Computed values

According to r2SCAN meta-GGA, a near-interface Si vacancy at nitrided SiO2 on the polar faces of 4H-SiC (3.2 Å into the 4H-SiC from interface 1, the Si face, (0001), of 4H-SiC against nitrided SiO2, at a site bonded to 4 C) (remark: one site in one model; the defect moves or rebonds away from this site; its rebonding leaves an atom further out short of a bond; a broken-symmetry spin state; the same calculation in HSE06 missed its lab check) has an effective correlation energy U_eff at charge state +1 of 0.77 eV and an effective correlation energy U_eff at charge state 0 of -0.16 eV.